Computed values

compound & system & theory & remark & result \\
\hline
gas-phase dissociative electron attachment e⁻ + Mo(allyl)(CO)2 → Mo(CO)2⁻ + allyl & - & ωB97M-V//ωB97X-D3(BJ) & not checked against measurements; a ground state's spin is unsure & reaction threshold energy from thermochemistry at 0 K 1.90 eV \\
H-covered GaN(0001) & reaction Mg(C5H5)2(g) + H* → MgC5H5* + C5H6(g) (exchange with a surface group; the molecule's C atom bonds to the surface group's H atom, and the rest of the molecule stays on the surface) at a surface Ga atom, H on three top atoms in four, 1.05 nm² cell & transition-state theory on ωB97M-V//r2SCAN+rVV10 & not checked against measurements; crowded by its periodic images; other bonds change too; the products lie above the transition state & log10(k/s⁻¹) from the adsorbed state at 700 °C 4.2; log10(k/s⁻¹) from the adsorbed state at 900 °C 5.6; log10(k/s⁻¹) from the adsorbed state at 1100 °C 6.6 \\
hydroxylated α-Al$_2$O$_3$(0001) surface with 15.3 bridging OH groups per nm² & surface Al atom (bonded to 5 O; 1.4 Å below the adsorbate-free surface's top heavy atom) beside intact adsorbed BBr3, coverage 0.73 per nm² & r2SCAN ΔSCF on r2SCAN+rVV10 geometries & its lab check passed, but had no case like this; its calibration, in a metal, may not carry over; a bond of the surface opens & Al 2p3/2 XPS peak position on a binding-energy scale zeroed at the adsorbate-free surface's vacuum level and calibrated with one measured line 77.97 eV \\
CH$_3$CHC/Ru(10$\bar{1}$5) adsorption system & - & RPBE//rev-vdW-DF2 & the same calculation in rev-vdW-DF2 missed its lab check & formation energy (reference species: CH$_4$(g), H$_2$(g)) 2.91 eV \\
clean Ru(0001) vs. a-Si$_3$N$_4$, σ(NH$_2$) = 4.3 nm⁻², σ(NH) = 4.3 nm⁻² & initial uptake of bis(ethylcyclopentadienyl)ruthenium after the inhibitor 2,2,6,6-tetramethyl-3,5-heptanedione (enol) (100 Pa; a full layer wherever it stays), precursor at 10 Pa & transition-state theory on optB88-vdW//r2SCAN+rVV10 (no better than guessing on published processes) & r2SCAN+rVV10 missed its lab check on sticking probabilities; first steps on ideal surfaces, not a film's selectivity; one patch of a glass that a learned potential made; the slab has a lower form; this approach missed its lab check on selectivity; uptake on Ru(0001) is rough; uptake on Si3N4 is rough & log10(R_Ru(0001)/R_Si$_3$N$_4$) for uptake at 150 °C 76.6; log10(R_Ru(0001)/R_Si$_3$N$_4$) for uptake at 250 °C 61.8; log10(R_Ru(0001)/R_Si$_3$N$_4$) for uptake at 350 °C 51.9 \\
amorphous In-Ga-Zn oxide (In:Ga:Zn = 2:1:3) & O atom (bonded to 2 In and 2 Zn at 1.91 to 2.43 Å), defect-free, quenched sample 1 & LAK on r2SCAN geometries & such values missed their lab check; a learned potential made the glass & ¹⁷O quadrupolar coupling constant C_Q -1.40 MHz \\
SiH$_4$ on the bare copper (100) surface & coverage 0.99 per nm², intact & r2SCAN+rVV10 & at best metastable, as a reacted form is lower in r2SCAN+rVV10 & min. d(Si–Cu), adsorbate Si to surface Cu 2.35 Å; min. d(H–Cu), adsorbate H to surface Cu 1.61 Å; largest change in Si–H bond distance upon adsorption 0.200 Å \\
EtOH adsorbed on a free monolayer of MoS2, with one top S in 16 missing & coverage 0.72 per nm², intact & RPBE-D3//r2SCAN+rVV10 & not checked against measurements & binding energy to the surface (negative if bound) -0.35 eV \\
otherwise H-covered Si(001)-2×1 & band of the antisymmetric Ge-Si stretch of Si bonded to two Cl and two Ge (one mode per cell) at the reacting site after the step SiCl2(g) → SiCl2* (at the two atoms of one dimer (bare Ge and bare Ge)), 2.4 nm² cell & r2SCAN+rVV10 & the product may have lower forms & average length of the stretching bonds 2.337 Å; Cartesian IFC between the bonded atoms in the bond direction 9.2 eV/Å²; contribution of the assigned motion to the band 75 % \\
amorphous In-Ga-Zn oxide (In:Ga:Zn = 10:1:1) & O atom (bonded to 4 In; 3.31 Å from the defect) at interstitial H (charge -1; as a hydroxyl; nearest metals In at 2.6 Å, In at 2.6 Å, In at 2.8 Å, In at 2.9 Å and In at 3.0 Å) & HSE06 on r2SCAN geometries & such values missed their lab check; a learned potential made the glass; it may ionize in a larger cell; metals trap two of the electrons, and in HSE06 such forms are almost never as stable as charge +1; includes a lasting rearrangement of the glass & ¹⁷O quadrupolar coupling constant C_Q -2.42 MHz \\
bulk α-PbO2-type (Pbcn) TiO2 & - & one-shot HSE06 on r2SCAN+rVV10 orbitals and geometries & not checked against measurements; these methods wrongly put other TiO2 phases below rutile & excess energy over the rutile-type (P42/mnm) bulk crystal -8.7 meV per cation \\
substrate-free HfO$_2$ film 2 cation layers thick, cut parallel to the (001) plane of the monoclinic P21/c crystal & with 2 × (O replaced by 2 F) on each face per 26 Å² cell & LDA on r2SCAN+rVV10 geometries & not checked against measurements & surface formation energy (mean of both faces, relative to the crystal and free HF and H2O at 0 K) -1.02 J/m^2; relative energy (references: monoclinic P21/c bulk, free HF and free H$_2$O, 0 K) -843.4 meV per cation; surface reaction energy for HF on the bare film, per O swapped for 2 F with H$_2$O eliminated (negative if downhill) -2.627 eV; vacuum-level difference ΔE$_{vac}$ between the two sides (absolute value) 0.00 eV \\
the gas-phase ion-pair formation e⁻ + CF3CH2CH3 → CF3CH2⁻ + CH3⁺ + e⁻ & parent molecule: 1,1,1-trifluoropropane & B2GP-PLYP-D3(BJ)//ωB97X-D3(BJ) & not checked against measurements & reaction threshold energy from thermochemistry at 0 K 12.27 eV \\
the aqueous equilibrium [Ba(H2O)9]²⁺ + C6H4O2²⁻ ⇌ [Ba(C6H4O2)(H2O)8] + H2O & ligand, in any protonation state: catecholate & PBE0-D3(BJ)/SMD//B3LYP-D4 with no outer waters & the same calculation in ωB97M-V/SMD missed its lab check; the method's mean absolute error on like measurements is 8.8 log units & log K for binding at 25 °C 12.1 \\
clean GaN(11$\bar{2}$0) surface & reaction Be (adatom) + Ga (top layer) → Be (top layer) + Ga (adatom) (an adatom's exchange into the top layer), 1.14 nm² cell & ωB97M-V//r2SCAN+rVV10 & not checked against measurements & activation energy 0.77 eV; barrier for the reverse reaction 2.70 eV \\
gas-phase dissociation Al(iPr)Cl⁺ → Al(iPr)⁺ + Cl & - & ωB97M-V//ωB97X-D3(BJ) & not checked against measurements & ΔE$_{diss}$(0 K) 4.08 eV \\
aqueous acid–base equilibrium [Hf(HO$_2$)(OH)$_3$(H$_2$O)$_2$] ⇌ H⁺ + [Hf(O$_2$)(OH)$_3$(H$_2$O)$_2$]⁻ & ligand, in any protonation state: peroxide & PBE0-D3(BJ)/SMD//B3LYP-D4 with no outer waters and a literature proton hydration energy & the same calculation in ωB97M-V/SMD missed its lab check; the method's mean absolute error on like measurements is 4.1 log units & pKa value at 25 °C 7.6 \\
gaseous Ta(SH) & name: (sulfanyl)tantalum & r2SCAN-D4//ωB97X-D3(BJ) & not checked against measurements & vertical electron detachment energy of the anion 1.00 eV \\
TiN (100), bare & reaction MoOF4 → MoOF3* + F* at a full inhibitor layer of aniline (bound by aniline → C6H6N* + ½ H2; 4.5 per nm²), 1.78 nm² cell, gas at 10 Pa & transition-state theory on rev-vdW-DF2//r2SCAN+rVV10 & not checked against measurements; from a constrained structure, not a true saddle; other bonds change too; the inhibitors move aside, over an unknown barrier; the top may be a constrained point on the way into the layer; with estimated vibrations & log k$_b$ (base 10, backward reaction, s⁻¹) at 400 °C -11.6 \\
gas-phase dissociative ionization e⁻ + MnMe(CO)2 → MnMe(CO) + CO⁺ + 2 e⁻ & - & B2GP-PLYP-D3(BJ)//ωB97X-D3(BJ) & not checked against measurements; spin-contaminated; a structure keeps a stray imaginary mode & reaction threshold energy from thermochemistry at 0 K 14.62 eV \\
formation of the RuBr$_2$⁺/Cl⁻ ion pair in electron collisions with free RuClBr$_2$ molecules & - & B2GP-PLYP-D3(BJ)//ωB97X-D3(BJ) & not checked against measurements; a ground state's spin is unsure & reaction threshold energy from thermochemistry at 0 K 8.28 eV \\
separation of gas-phase Sn(CF$_3$) into neutral Sn and CF$_3$ fragments & - & r2SCAN-D4//ωB97X-D3(BJ) & not checked against measurements; an atom's spin-orbit lowering may be too small & 0 K bond dissociation energy 2.16 eV \\
Cl substituting for Si at the coincidence interface of B20 CoSi(001) with Ti-terminated TiN(111) & substituting for Si 0.4 Å from the interface plane, one solute atom per 1.15 nm², matched at 6:15 surface cells, rotated by 0°, TiN strained by 1.5% and -2.4% & DFT (r2SCAN) & not checked against measurements; an idealized interface, with no sites tried inside the TiN; may not be fully relaxed; the host has moments that may be an artifact; the interface was relaxed in a higher electronic state; the solute relaxes over 1 Å off that site & solute segregation energy, referenced to a substitutional site in bulk CoSi (negative values favour segregation) -2.11 eV \\
isolated neutral Sr–Tc atom pair & lowest electronic state found, relative to the separate atoms & scalar-relativistic r2SCAN & not checked against measurements; r2SCAN's free Tc atom has a configuration that isn't the lowest in CCSD(T) & pair potential V(r) at r = 1 Å 192.2 eV; pair potential V(r) at r = 1.1 Å 120.5 eV; pair potential V(r) at r = 1.2 Å 76.03 eV; pair potential V(r) at r = 1.3 Å 48.09 eV; pair potential V(r) at r = 1.4 Å 29.89 eV; pair potential V(r) at r = 1.5 Å 18.20 eV \\